Simulation summary

compound, space group, theory, result
Ba2MnO3, Immm, rMS-RPBEl, magnetic moment 0.6 μ_B/atom
SrMgLaIn, #99, PET-MAD-S 1.6 (machine-learned potential), stiffness matrix element C44 26.16 GPa; ν (Hill average) 0.297; polycrystalline P-wave velocity 3.371 km s⁻¹; transverse sound velocity vt of the polycrystalline aggregate 1.810 km s⁻¹; θD from the mean sound velocity 187.4 K